DFT results

| Formula | Space group | System | Method | Remark | Work function [eV] |
|---|---|---|---|---|---|
| (100)-oriented Ta2SnSe4 surface | Imm2 | 5.1 Å film | DFT-HSE06 | doubtful | 4.56 |
| La2Mo2C3 | C2/m | (010) surface, 6.9 Å film | DFT-r2SCAN | - | 2.76 |
| Au3Ag | P63/mmc | (0001) surface, 7.2 Å film | DFT-r2SCAN | - | 5.19 |
| (11-20)-oriented MnFe surface | P-6m2 | 6.1 Å film | N12 | doubtful | 3.72 |
| (110)-oriented CaY2Cu surface | P4/mmm | 12.4 Å film | OFR2 | - | 2.97 |
| (11-20)-oriented YZrCu2Ga2 surface | P-6m2 | 4.2 Å film | DFT-r2SCAN | - | 4.03 |
| (110)-oriented Cs3Te2Se2 surface | P-1 | 13.1 Å film | vdW-DF3-opt1 | - | 3.72 |
| (100)-oriented LaPdNiGe2 surface | P4/nmm | 6.3 Å film | optB88-vdW | - | 3.70 |
| (10-10)-oriented CoPtCu4 surface | P-3m1 | 13.5 Å film | DFT-HSE06 | - | 4.57 |
| niobium ditelluride | P63/mmc | sheet, 3 layers | HSE06+D3(BJ) | - | 4.74 |
| (100)-oriented ZrAu2 surface | I4/mmm | 3.5 Å film | DFT (LDA) | - | 4.47 |
| (110)-oriented Sc4HfRu surface | P4/mmm | 9.0 Å film | DFT-HSE06 | - | 3.40 |
| (001)-oriented MoNiB2 surface | Pnma | 13.4 Å film | DFT-r2SCAN | - | 4.54 |
| (001)-oriented HfTi5In6 surface | Immm | 12.6 Å film | HSE12 | - | 4.22 |
| (010)-oriented Sc2Pt4AlGe surface | Amm2 | 8.8 Å film | DFT-HSE06 | - | 4.05 |
| (0001)-oriented TaSn2 surface | P6222 | 7.4 Å film | optPBE-vdW | - | 4.37 |
| Mg2Ir3Sb | P-3m1 | (10-10) surface, 7.7 Å film | DFT-HSE06 | - | 4.21 |
| SrCa2Pd2 | P4/mbm | (100) surface, 15.8 Å film | r²SCAN+SOC | - | 2.91 |
| (11-20)-oriented MnFeNi2 surface | R3m | 7.3 Å film | DFT-PBEsol | doubtful | 4.34 |
| (11-20)-oriented VFe4AlSi2 surface | R-3m | 5.9 Å film | DFT-PBEsol | - | 4.92 |
| (001)-oriented ScMnGe surface | I4/mmm | 6.7 Å film | DFT (LDA) | - | 3.54 |
| (110)-oriented ordered W0.5Mo0.5Al surface | P4mm | 9.1 Å film | DFT-r2SCAN | - | 4.50 |
| SmVO4 | I41/a | (101) surface, 9.3 Å film | DFT-PBEsol | - | 5.42 |
| Pd4Cu3Ga2 | - | (10-10) film, about 7 Å thick (on the ordered crystal's own axes), with Ag for the outermost Cu | DFT-PBEsol | - | 4.52 |